mTASK gives an Ag(Au) center in Pt₃Au in Cmmm, no. 65 (1 in every 8 substituted) an electronic density of states near the Fermi level (within about 0.4 eV) of 1.026 states/eV per atom.
r2SCAN meta-GGA predicts that Co substituting for Al in Cu3AlTe4 in P-43m (1 in 4) has an electronic density of states near the Fermi level (within about 0.4 eV) of 0.483 states/eV per atom.
HSE03 predicts that an In(Pd) center in CaPdSi in P2₁/c, no. 14 (1 in every 8 substituted) has an electronic density of states near the Fermi level (within about 0.4 eV) of 0.310 states/eV per atom.
DFT (PBEsol) gives a Mg(Sc) center in ScRhPt₂ in P4/mmm, no. 123 (1 in every 8 substituted) an electronic density of states near the Fermi level (within about 0.4 eV) of 0.788 states/eV per atom.
optB88-vdW predicts that Ti2V3Fe in R-3m has an electronic density of states near the Fermi level (within about 0.4 eV) of 1.089 states/eV per atom.
r2SCAN meta-GGA predicts that Sc4AlInSe2 in P2/m has an electronic density of states near the Fermi level (within about 0.4 eV) of 0.430 states/eV per atom and a ΔE_mix vs. R3̄m Sc₂InSe and R3̄m Sc₂AlSe of 6.913 meV/atom.
r2SCAN meta-GGA gives a Pd(Au) center (next to 3 Au) in Ba₂Au₃Ge in Pmm2, no. 25 (8.33% Pd substitution) an electronic density of states near the Fermi level (within about 0.4 eV) of 0.507 states/eV per atom.
DFT (PBEsol) predicts that Cr substituting for Mn in MnFeSn4 in I422 (1 in 4) has an electronic density of states near the Fermi level (within about 0.4 eV) of 0.624 states/eV per atom, a spin polarisation near the Fermi level of -27.96 %, a total spin moment m_s of the cell of 13.59 μ_B and a maximum atom-resolved spin moment of 2.206 μ_B.
HSE06 hybrid DFT gives a Co(Sc)× center (12-fold site) in Sc₂Co₁₂P₇ in P6̄, no. 174 (42 atoms/cell) (remark: doubtful: the average over energy may be far from the value at the Fermi level itself, and can even change the other way) an electronic density of states near the Fermi level (within about 0.4 eV) of 0.183 states/eV per atom and a spin polarisation near the Fermi level of 58.82 %.
DFT (PBEsol) predicts that a Zn(Cu) center in Ba₂CuO₃ in Immm, no. 71 (1 in every 5 substituted) has an electronic density of states near the Fermi level (within about 0.4 eV) of 0.141 states/eV per atom.
HSE06 hybrid DFT predicts that a V(Y)× center in Y₂Ir₃PtSi₄ in P4̄m2, no. 115 (30 atoms/cell) has an electronic density of states near the Fermi level (within about 0.4 eV) of 0.387 states/eV per atom.
r2SCAN meta-GGA gives a V(Si)× center (next to 9 Si, 4 Ti and 1 W) in Ti₃WSi₈ in C222, no. 21 (24 atoms/cell) an electronic density of states near the Fermi level (within about 0.4 eV) of 0.362 states/eV per atom.